Simulation summary

Formula; Space group; Method; E_f [eV/atom]
hexagonal Ag2In; P63/mmc; DFT-PBEsol; -0.03